DFT results

## Ir_4 on the (101) surface of α-cristobalite SiO2 bearing 4.9 F atoms per nm², most stable configuration found, no reaction with the surface
HSE06+D3(BJ)//r²SCAN+rVV10 results
remark: the same calculation in r2SCAN+rVV10 missed its lab check; an atom lies within the surface; rests on an intact structure that is metastable against reacting with the surface
energy gain per atom on clustering of isolated adatoms (positive if clustering is favorable): 2.55 eV

## Si-Cl bond scission (SiO2 with Cl residue, cluster model: Si(OSiH3)(OH)2-Cl, etchant: HF2⁻, solvent: water), with 3 extra explicit water molecules and 1 M etchant, via an associative route
PBE0-D3(BJ)/SMD//B3LYP-D4 results
remark: this method missed its lab check; the change with temperature is unreliable
log10 of the reaction rate per bond in 1/s from the Eyring equation at 80 °C with 1 M etchant: 6.3

## a-Si2N2O, reaction Si-O + H2 → Si-H + H-O of one molecule with one Si-O bond, scission of a representative 1.6 Å bond, with 3 O and 1 N around the attacked silicon and 2 Si subtending 145° at the leaving oxygen
transition-state theory on r²SCAN+rVV10 results
remark: not checked against measurements; a learned potential made the glass; other bonds change too; the attacked bond doesn't fully break; no tunnelling or back reaction
common logarithm of the preexponential factor A in s⁻¹ (T = 900 °C, zero-point contribution included): 11.1

## wurtzite AlN with Mg on 8.33% of the cation sites and Hf on 8.33% of the cation sites, (0001) film at -3% biaxial strain, one quasi-random Al40Mg4Hf4N48 cell, single domain
PBEsol results
remark: not checked against measurements
piezoelectric coefficient e33: 1.35 C/m2
piezoelectric coefficient e31: -0.83 C/m2
piezoelectric coefficient e15: -0.57 C/m2
e31,eff of a substrate-clamped thin film: -1.28 C/m2

## gas-phase dissociation MoCl2(NCMe) → MoCl2 + MeCN, NCMe: acetonitrile
B2GP-PLYP-D3(BJ)//ωB97X-D3(BJ) results
remark: not checked against measurements
bond dissociation energy at 0 K: 1.86 eV

## a free-standing (001) film of 4 cation layers cut from polar orthorhombic (Pca21) Hf0.5Zr0.5O2, polar axis c, Hf and Zr in alternate planes, with 2 H2O taken up on each face per 26 Å² cell, faces named by its polarization as cut
HSE06 on r²SCAN+rVV10 geometries results
remark: not checked against measurements
polymorph energy of the bulk from which the slab was cut, measured from the monoclinic (P21/c) bulk: 67.1 meV per cation

## reaction Al(acac)(CH3)2* → Al(acac)(CH3)* + CH3* on Al-terminated RuAl(100), acac: acetylacetonate
rev-vdW-DF2 results
remark: this method missed its lab check; no saddle, as the path falls straight to the products
energy barrier of the proposed pathway from the adsorbed reactant: 0.42 eV
E_max of the proposed path vs. gas-phase reactant: -2.23 eV

## amorphous oxide with a metal composition of In:Ga:Zn = 1:1:4, Zn atom (bonded to 3 O; to 4 O without the defect; 2.56 Å from the defect) at an O vacancy holding one H (charge +1; as H on metal; the missing O was bonded to 1 Ga and 3 Zn; nearest metals Ga at 1.7 Å, Zn at 1.9 Å, Zn at 2.5 Å, Zn at 2.6 Å and Zn at 3.2 Å)
r²SCAN results
remark: not checked against measurements; a learned potential made the glass; includes a lasting rearrangement of the glass; without the cell's charged background, about 0.2 eV higher per unit of positive charge; with the core hole its sign may differ
initial-state chemical shift of the Zn 1s binding energy from its mean in the defect-free film: 0.84 eV
defect-induced initial-state shift in the Zn 1s binding energy of the same atom: 0.92 eV

## the gas-phase dissociative ionization e⁻ + GeClI → GeI⁺ + Cl + 2 e⁻
ωB97M-V//ωB97X-D3(BJ) results
remark: not checked against measurements
thermodynamic energy threshold E_thr at 0 K: 11.14 eV

## gaseous InMe3(thf), name: trimethyl(tetrahydrofuran)indium
r²SCAN-D4//ωB97X-D3(BJ) results
remark: not checked against measurements
ionisation energy (vertical): 8.00 eV
adiabatic ionisation energy: 7.00 eV

## dissociative electron ionisation of an isolated LaO(OH) molecule into La(OH)⁺, atomic oxygen and 2 outgoing electrons
r²SCAN-D4//ωB97X-D3(BJ) results
remark: not checked against measurements
thermodynamic energy threshold E_thr at 0 K: 12.61 eV

## Wulff shape of monoclinic (P21/c) HfO2, with water at a chemical potential of -1.0 eV from a free molecule's energy at 0 K, built from the faces (-101), (-111), (001), (010), (011), (100), (101), (110), (111)
r²SCAN+rVV10 results
remark: not checked against measurements
area share of the (011) faces: 13 %
area share of the (110) faces: 23 %
area share of the (101) faces: 1 %

## (0001) face of beta-Si3N4 bearing 6.0 NH2 and 6.0 NH species per square nanometre, C atom (in C2H11AlHfN3; bonded to 3 H and Al; C-Al 1.97 Å) of the adsorbed product of the step Hf-N-H* + AlMe3 → Hf-N-AlMe2* + CH4 (earlier: HfCl4 binds at N-H and loses Cl as HCl, then NH3 replaces the grafted group's Cl with NH2, releasing HCl (three times)), coverage 0.67 × 10¹⁴ cm⁻²
r²SCAN on r²SCAN+rVV10 geometries results
remark: the product may have lower forms
C Bader charge (ground state): -0.67 e
final-state partial charge on C from Bader analysis, including the charge of the core hole: -1.33 e
Bader electrons gained by the adsorbate upon core-hole creation (overestimates the charge transfer): 0.13

## surface reaction MoF5(ads) + B(ads) → MoF4(ads) + BF(ads) on Mo(110)
harmonic transition-state theory on RPBE//rev-vdW-DF2 results
remark: a lower path, on which other bonds change too, may exist
log10 of the forward rate constant in s⁻¹ at 200 °C, per site at unit coverages: 0.9
log10 of the forward rate constant in s⁻¹ at 300 °C, per site at unit coverages: 3.0
log10 of the forward rate constant in s⁻¹ at 400 °C, per site at unit coverages: 4.6
log10(k_rev/s⁻¹) at 300 °C, per site at unit coverages: -6.2

## B32 LiZn
PBEsol results
remark: not checked against measurements
AFS (sum of spin-up and spin-down): 36.5 Å⁻²
mean Fermi velocity vF: 10.8 ×10⁵ m/s
Fermi-level DOS per atom: 0.305 states/(eV atom)

## bare NiAl(110) surface, surface Al atom (bonded to 6 Ni and 2 Al, and to F of the adsorbate; 0.2 Å above the adsorbate-free surface's top heavy atom; one of 2 alike) beside intact adsorbed TiF4, coverage 1.08 × 10¹⁴ cm⁻²
r²SCAN ΔSCF on r²SCAN+rVV10 geometries results
remark: its lab check passed, but had no case like this; its calibration, in a metal, may not carry over
Al 2p3/2 BE (vs. EF, one-point calibration to experiment): 73.00 eV

## clean strained Si(001)-(2×1), ε∥ = −1.5%, reaction Pb (adatom) + Si (top layer) → Pb (top layer) + Si (adatom) (an adatom's exchange into the top layer), surface supercell of 2.29 nm²
r²SCAN+rVV10 results
remark: not checked against measurements; a higher saddle may lie on the way; a structure isn't fully relaxed
Ea: 1.35 eV
activation energy for the back reaction: 0.98 eV

## aqueous [Co(OH)3(H2O)]⁻, distorted tetrahedral, quartet
B3LYP-D4/C-PCM with no outer waters results
maximum harmonic vibrational wavenumber: 3828 cm-1

## amorphous In-Ga mixed oxide with a molar In-to-Ga ratio of 1:1, O atom (bonded to 2 In and 1 Ga; 3.08 Å from the defect) at an O vacancy holding one H (charge +1; as H on metal; the missing O was bonded to 2 In and 1 Ga; nearest metals In at 1.8 Å, In at 2.0 Å, Ga at 2.8 Å, In at 3.6 Å and Ga at 3.7 Å)
LAK on r²SCAN geometries results
remark: such values missed their lab check; a learned potential made the glass; includes a lasting rearrangement of the glass
C_Q(¹⁷O): 3.83 MHz

## ZnO (P63mc) with Hf on 6.25% of the Zn sites (2.6×10²¹ cm⁻³), periodic array of neutral dopants, at the undoped r2SCAN lattice, no spin-orbit coupling
r²SCAN results
remark: not checked against measurements
penetration of the Fermi level into the conduction band of the impurity-free host with as many electrons in a uniform positive background: 2.436 eV

## a free-standing (001) film of 6 cation layers cut from anatase (I41/amd) TiO2, at -2% biaxial strain, bare
r²SCAN+rVV10 results
remark: not checked against measurements
effective coordination number (ECN) in cation layer 1 from the surface, top and bottom averaged: 4.4
effective coordination number (ECN) in cation layer 2 from the surface, top and bottom averaged: 5.9
effective coordination number (ECN) in cation layer 3 from the surface, top and bottom averaged: 5.9

## gaseous IrMeF3, name: trifluoro(methyl)iridium
ωB97M-V//ωB97X-D3(BJ) results
remark: not checked against measurements
first VDE of the corresponding monoanion: 4.19 eV

## GaAs (F-43m) with Mg on 6.25% of the Ga sites (1.4×10²¹ cm⁻³), periodic array of neutral dopants, at the undoped r2SCAN lattice, no spin-orbit coupling
LAK on r²SCAN geometries results
remark: not checked against measurements
root-mean-square matrix element for hole scattering by dopants, multiplied by the cell volume, at wavevector transfer 0.78 Å⁻¹ and 0.29 eV from the band edge: 51 eV Å³

## carbon [Fd-3m, No. 227], (N_{C} + O_{C}) complex, charge -1, atom: C with 1 O at 1.37 Å and 3 C at 1.51 to 1.58 Å, 1.4 Å from the defect
PBEsol ΔSCF on r²SCAN geometries results
remark: such values missed their lab check
ΔEB(C 1s) relative to the perfect crystal: 0.42 eV